First-principles data

Within PBEsol, the point defect V_Ti⁰ in O4TiZr (space group Pmc2_1) (24-atom host supercell) (remark: doubtful) is found to have a largest spin moment on one atom of 0.602 μB. The point defect Sr_Na in HNa (space group I4/mmm) (1-in-16 doping, with +1% equibiaxial strain parallel to (001)) was studied in PBEsol, where its largest spin moment on one atom equals 0.118 μB. MoOS (space group F-43m) was studied in PBE, where its largest spin moment on one atom equals 1.767 μB. Within rSCAN, the point defect In_Co (6-fold site) in Co3O4 (space group I4_1/amd) (1 in every 12 substituted) is found to have a largest spin moment on one atom of 2.533 μB. Within PBEsol, a neutral Al vacancy (site 1 of 2) in Al2TaNbO8 (space group Cm) (36-atom cell) is found to have a largest spin moment on one atom of 0.449 μB. VNbSe4 (space group P21/c) was studied in HSE06, where its largest spin moment on one atom equals 1.815 μB. F4MgNi (space group Cmmm) was studied in LDA+U, where its largest spin moment on one atom equals 1.831 μB. A neutral Zr vacancy (6-fold site) in Zr3Hf3N8 (space group Imm2) (28-atom cell) was studied in r2SCAN, where its largest spin moment on one atom equals 0.444 μB. Within PBE, Li4O6SbV (space group C2) is found to have a largest spin moment on one atom of 1.748 μB. Within PBE, the point defect V_Pt⁰ in PtRb2S2 (space group Immm) (35-atom host supercell) is found to have a largest spin moment on one atom of 0.191 μB. Li2FeNiO4 (space group I-4m2) was studied in LDA, where its largest spin moment on one atom equals 2.625 μB. Within HSE06, an isolated sheet of alpha-Cl3Ti (3L) is found to have a largest spin moment on one atom of 0.814 μB.